Within HSE06, interstitial Cu in monoclinic HfO2 [P21/c] (charge 0, spin 1/2, about C1 symmetry, nucleus: O with 4 Hf at 2.12 to 2.30 Å, 2.86 Å from the atom with the most spin) (remark: this charge is never the stable one) is found to have a principal ¹⁷O hyperfine value (smallest in size) of -7.12 MHz, a principal ¹⁷O hyperfine value (middle in size) of -7.30 MHz, a principal ¹⁷O hyperfine value (largest in size) of -30.3 MHz and a core-polarization part of the isotropic ¹⁷O hyperfine coupling of 5.70 MHz.
The arsenic-germanium pair (As_{Si}–Ge_{Si}) in low quartz (SiO2) (charge 0, spin 1/2, about C1 symmetry, nucleus: O with 1 Si at 1.62 Å and 1 As at 1.74 Å, 1.74 Å from the atom with the most spin) was studied in HSE06 (remark: this charge is never the stable one), where its principal ¹⁷O hyperfine value (smallest in size) equals -46.1 MHz, its principal ¹⁷O hyperfine value (middle in size) equals -46.5 MHz, its principal ¹⁷O hyperfine value (largest in size) equals -59.9 MHz and its core-polarization part of the isotropic ¹⁷O hyperfine coupling equals 1.95 MHz.
The hydrogen-hydrogen pair (H_{i}–H_{i}) in ordered Hf0.5Zr0.5O2 [Pc] (polar orthorhombic phase, Hf and Zr in alternate (001) planes, charge -1, spin 1/2, about C1 symmetry, nucleus: O with 1 H at 2.13 Å, 2 Hf at 2.13 to 2.20 Å and 2 Zr at 2.13 to 2.33 Å, 4.6 Å from the atom with the most spin) was studied in HSE06 (remark: this charge is never the stable one), where its principal ¹⁷O hyperfine value (smallest in size) equals -11.0 MHz, its principal ¹⁷O hyperfine value (middle in size) equals -11.2 MHz, its principal ¹⁷O hyperfine value (largest in size) equals -27.7 MHz and its core-polarization part of the isotropic ¹⁷O hyperfine coupling equals 4.11 MHz.
Mn on Zn's site in wurtzite ZnO [P63mc] (charge +2, spin 3/2, about Cs symmetry, nucleus: O with 1 Mn at 1.82 Å and 3 Zn at 2.04 to 2.12 Å, 1.82 Å from the atom with the most spin, mean of 2 alike) was studied in HSE06, where its principal ¹⁷O hyperfine value (smallest in size) equals -3.37 MHz, its principal ¹⁷O hyperfine value (middle in size) equals -11.6 MHz, its principal ¹⁷O hyperfine value (largest in size) equals -21.2 MHz and its core-polarization part of the isotropic ¹⁷O hyperfine coupling equals 2.22 MHz.
An interstitial carbon atom (C_{i}) in alpha-Al2O3 (charge +3, spin 1/2, about C1 symmetry, nucleus: O with 1 C at 1.36 Å and 3 Al at 1.91 to 2.17 Å, 1.36 Å from the atom with the most spin) was studied in HSE06 (remark: a lower, rearranged state exists), where its principal ¹⁷O hyperfine value (smallest in size) equals -18.6 MHz, its principal ¹⁷O hyperfine value (middle in size) equals -20.3 MHz, its principal ¹⁷O hyperfine value (largest in size) equals -65.6 MHz and its core-polarization part of the isotropic ¹⁷O hyperfine coupling equals 10.1 MHz.
C on O's site in monoclinic ZrO2 [P21/c] (charge +3, spin 1/2, on the O site with 3 Zr at a mean 2.09 Å, about C1 symmetry, nucleus: O with 4 Zr at 2.11 to 2.32 Å, 4.22 Å from the atom with the most spin) was studied in HSE06, where its principal ¹⁷O hyperfine value (smallest in size) equals -4.63 MHz, its principal ¹⁷O hyperfine value (middle in size) equals -4.71 MHz, its principal ¹⁷O hyperfine value (largest in size) equals -11.0 MHz and its core-polarization part of the isotropic ¹⁷O hyperfine coupling equals 1.53 MHz.
A missing yttrium atom (v_{Y}) in cubic Y2O3 (charge -2, spin 1/2, on the Y site with 6 O at a mean 2.28 Å, about C1 symmetry, nucleus: O with 3 Y at 2.29 to 2.41 Å, with the most spin) was studied in HSE06 (remark: this charge is never the stable one), where its principal ¹⁷O hyperfine value (smallest in size) equals 85.1 MHz, its principal ¹⁷O hyperfine value (middle in size) equals 86.2 MHz, its principal ¹⁷O hyperfine value (largest in size) equals -294 MHz and its core-polarization part of the isotropic ¹⁷O hyperfine coupling equals 107 MHz.
The fluorine-vacancy pair (F_{O}–v_{Ga}) in β-Ga2O3 [C2/m] (charge -1, spin 1/2, on the Ga site with 4 O at a mean 1.84 Å and the O site with 3 Ga at a mean 1.91 Å, about Cs symmetry, nucleus: O with 2 Ga at 1.97 to 1.98 Å, with the most spin) was studied in HSE06, where its principal ¹⁷O hyperfine value (smallest in size) equals 86.6 MHz, its principal ¹⁷O hyperfine value (middle in size) equals 88.9 MHz, its principal ¹⁷O hyperfine value (largest in size) equals -318 MHz and its core-polarization part of the isotropic ¹⁷O hyperfine coupling equals 116 MHz.
An indium–oxygen divacancy (v_{In}–v_{O}) in c-In2O3 (charge 0, spin 1/2, on the In site with 6 O at a mean 2.19 Å, about C1 symmetry, nucleus: O with 4 In at 2.18 to 2.24 Å, 2.66 Å from the atom with the most spin) was studied in HSE06 (remark: this charge is never the stable one), where its principal ¹⁷O hyperfine value (smallest in size) equals -1.11 MHz, its principal ¹⁷O hyperfine value (middle in size) equals -1.49 MHz, its principal ¹⁷O hyperfine value (largest in size) equals -33.6 MHz and its core-polarization part of the isotropic ¹⁷O hyperfine coupling equals 9.01 MHz.
Tungsten replacing titanium (W_{Ti}) in rutile TiO2 (charge +1, spin 1/2, about D2h symmetry, nucleus: O with 1 W at 1.92 Å and 2 Ti at 2.05 Å, 1.92 Å from the atom with the most spin, mean of 2 alike) was studied in HSE06, where its principal ¹⁷O hyperfine value (smallest in size) equals -0.19 MHz, its principal ¹⁷O hyperfine value (middle in size) equals 2.33 MHz, its principal ¹⁷O hyperfine value (largest in size) equals 4.91 MHz and its core-polarization part of the isotropic ¹⁷O hyperfine coupling equals -2.15 MHz.